First-principles data

Sn3O4 (tritin tetraoxide) (P2_1/c, #14) was studied in r²SCAN+rVV10, where its DOS effective mass of electrons mde equals 1.04 m0, its minimum directional electron effective mass equals 0.29 m0, its m*e along the heaviest axis equals 1.13 m0, its splitting between the lowest and next conduction bands at the conduction band minimum equals 1.01 eV, its hole density-of-states effective mass equals 3.70 m0 and its smallest principal effective mass of holes equals 1.24 m0.